clean Ru(0001), bis(cyclopentadienyl)nickel adsorbed on a full inhibitor layer of (dimethylamino)trimethylsilane (bound by SiMe3(NMe2) → SiC5H14N* + ½ H2; 1.9 per nm²), surface cell area 1.57 nm², p = 10 Pa by transition-state theory on r2SCAN+rVV10 (remark: not checked against measurements; with estimated vibrations) → log10 of the equilibrium fractional coverage by the intact molecule at 250 °C, ignoring reactions -8.6
m-HfO2(-111) with surface hydroxyls present as bridging OH (2.3 nm⁻²) and terminal OH (2.3 nm⁻²), HfCl4 adsorbed on a full inhibitor layer of aniline (bound by aniline + OH* → C6H6N* + H2O; 4.6 per nm²), surface cell area 1.31 nm², p = 10 Pa by transition-state theory on HSE06-D3(BJ)//r2SCAN+rVV10 (remark: not checked against measurements; with estimated vibrations) → log10 of the equilibrium fractional coverage by the intact molecule at 250 °C, ignoring reactions -9.0